Crystal & Space group & Functional & Result \\
\hline
Cr$_{2}$O$_{5}$P & C2/c, No. 15 & r2SCAN+U & electron mass (along b) 1.9 m_e; electron mass (at 10° from a) 1.9 m_e; electron mass (at 10° from the normal to the ab plane) 15 m_e \\
FePbCs$_{2}$Cl$_{6}$ & Immm, No. 71 & r2SCAN+U+rVV10 & electron mass (along a) 1.6 m_e; electron mass (along c) 3.4 m_e; electron mass (along b) 3.9 m_e \\
NaTlBr2 & R-3m & r2SCAN+rVV10 & electron mass (in the ab plane) 0.61 m_e; electron mass (along c) 0.47 m_e \\
TaInBi$_{2}$O$_{7}$ & Imma, No. 74 & r²SCAN & electron mass (along c) 0.41 m_e; electron mass (along b) 0.70 m_e; electron mass (along a) 0.85 m_e \\
Ca(OH)Br & C2/m & r2SCAN+rVV10 & electron mass (along b) 0.35 m_e; electron mass (at 19° from the normal to the bc plane) 0.38 m_e; electron mass (at 19° from c) 0.40 m_e \\
MnCoBi$_{2}$O$_{6}$ & C2/c, No. 15 & r2SCAN+U & electron mass (at 26° from c) 0.61 m_e; electron mass (at 26° from the normal to the bc plane) 0.65 m_e; electron mass (along b) 0.68 m_e \\
Cr$_{2}$La$_{2}$BaO$_{7}$ & I4/mmm, No. 139 & r2SCAN+U & electron mass (in the ab plane) 0.78 m_e; electron mass (along c) 2.8 m_e \\
SrBaNH & R3m, No. 160 & r²SCAN & electron mass (in the ab plane) 1.1 m_e; electron mass (along c) 2.3 m_e \\
C12H12BiBr3N2 & P-1 & r2SCAN+rVV10 & electron mass (at 8° from [110]) 1.0 m_e; electron mass (at 4° from [1−10]) 2.1 m_e; electron mass (normal to the ab plane) 9.7 m_e \\
CaSbO$_{2}$At & Cmcm, No. 63 & r²SCAN & electron mass (along b) 0.57 m_e; electron mass (along c) 0.57 m_e; electron mass (along a) 0.70 m_e \\
MnSb2O6 & P42/mnm & r2SCAN+U & electron mass (in the ab plane) 0.32 m_e; electron mass (along c) 0.27 m_e \\
TiGeO$_{4}$ & P2$_{1}$/c, No. 14 & r²SCAN & electron mass (at 18° from the normal to the bc plane) 0.84 m_e; electron mass (at 18° from c) 2.3 m_e; electron mass (along b) 2.4 m_e \\
Li2CaNpS4 & I-4m2 & r²SCAN & electron mass (in the ab plane) 4.3 m_e \\
AmTiSbO6 & P312 & r²SCAN & electron mass (in the ab plane) 6.0 m_e; electron mass (along c) 7.2 m_e \\
C$_{6}$H$_{15}$NO$_{4}$ & P-3, No. 147 & r2SCAN+rVV10 & electron mass (in the ab plane) 1.4 m_e; electron mass (along c) 2.1 m_e \\
Li$_{2}$Cu$_{2}$O$_{9}$S$_{2}$ & P4$_{2}$, No. 77 & r²SCAN & electron mass (along c) 3.1 m_e \\